InGaZnO₄ (amorphous), O atom (bonded to 2 In and 2 Ga; 3.73 Å from the defect) at an O vacancy (charge 0; the missing O was bonded to 3 In and 1 Ga; nearest metals In at 1.7 Å, In at 2.2 Å, Ga at 2.2 Å, In at 2.3 Å and Ga at 3.5 Å); r2SCAN (remark: such values missed their lab check; a learned potential made the glass; it may ionize in a larger cell); quadrupole coupling C_Q of ¹⁷O -1.79 MHz; field-gradient asymmetry η 0.53
amorphous indium gallium oxide with an atomic In:Ga ratio of 3:1, O atom (bonded to 4 In; 3.17 Å from the defect) at interstitial H (charge +1; as a hydroxyl; nearest metals In at 2.5 Å, In at 2.6 Å, In at 2.8 Å, In at 2.9 Å and In at 2.9 Å); LAK on r2SCAN geometries (remark: such values missed their lab check; a learned potential made the glass); quadrupole coupling C_Q of ¹⁷O -0.97 MHz
amorphous In-Ga-Zn oxide (In:Ga:Zn = 2:1:1), O atom (bonded to 2 Ga and 2 Zn; 2.71 Å from the defect) at an O vacancy holding one H (charge -1; as H on metal; the missing O was bonded to 1 In and 2 Ga; nearest metals Ga at 1.9 Å, In at 2.0 Å, Ga at 2.7 Å, Zn at 3.1 Å and Zn at 3.3 Å); r2SCAN (remark: such values missed their lab check; a learned potential made the glass; it may ionize in a larger cell; metals trap two of the electrons, and in HSE06 such forms are almost never as stable as charge +1); quadrupole coupling C_Q of ¹⁷O -3.57 MHz; field-gradient asymmetry η 0.59
amorphous In-Ga-Zn oxide (In:Ga:Zn = 1:3:2), O atom (bonded to 1 Ga and 2 Zn; 3.01 Å from the defect) at an O vacancy holding one H (charge -1; as H on metal; the missing O was bonded to 1 In, 1 Ga and 1 Zn; nearest metals Zn at 1.8 Å, In at 2.3 Å, Ga at 2.8 Å, Zn at 3.2 Å and Ga at 3.5 Å); LAK on r2SCAN geometries (remark: such values missed their lab check; a learned potential made the glass; metals trap two of the electrons, and in HSE06 such forms are almost never as stable as charge +1; includes a lasting rearrangement of the glass); quadrupole coupling C_Q of ¹⁷O 4.13 MHz
Ga₂O₃ (amorphous), O atom (bonded to 3 Ga; 2.90 Å from the defect) at an O vacancy holding one H (charge -1; as H on metal; the missing O was bonded to 3 Ga; nearest metals Ga at 1.7 Å, Ga at 1.9 Å, Ga at 2.2 Å, Ga at 2.7 Å and Ga at 3.2 Å); HSE06 on r2SCAN geometries (remark: such values missed their lab check; a learned potential made the glass; metals trap two of the electrons, and in HSE06 such forms are almost never as stable as charge +1); quadrupole coupling C_Q of ¹⁷O 6.66 MHz
amorphous In-Ga-Zn oxide (In:Ga:Zn = 1:1:2), O atom (bonded to 1 In and 2 Zn at 1.83 to 2.04 Å), defect-free, quenched sample 4; HSE06 on r2SCAN geometries (remark: such values missed their lab check; a learned potential made the glass); quadrupole coupling C_Q of ¹⁷O 3.04 MHz
In-Ga-Zn oxide (amorphous, 1:2:1 metal atomic ratio), O atom (bonded to 1 In and 2 Ga; 3.79 Å from the defect) at an O vacancy (charge 0; the missing O was bonded to 2 Ga and 1 Zn; nearest metals Zn at 1.6 Å, Ga at 1.6 Å, Ga at 1.6 Å, Ga at 3.1 Å and Ga at 3.3 Å); r2SCAN (remark: such values missed their lab check; a learned potential made the glass); quadrupole coupling C_Q of ¹⁷O 6.45 MHz; field-gradient asymmetry η 0.18
amorphous In-Zn oxide (In:Zn = 1:3), O atom (bonded to 1 In and 3 Zn; 3.84 Å from the defect) at interstitial H (charge -1; as a hydroxyl; nearest metals Zn at 2.2 Å, Zn at 2.4 Å, Zn at 2.4 Å, Zn at 2.4 Å and Zn at 2.4 Å); r2SCAN (remark: such values missed their lab check; a learned potential made the glass; it may ionize in a larger cell; metals trap two of the electrons, and in HSE06 such forms are almost never as stable as charge +1); quadrupole coupling C_Q of ¹⁷O -2.02 MHz; field-gradient asymmetry η 0.23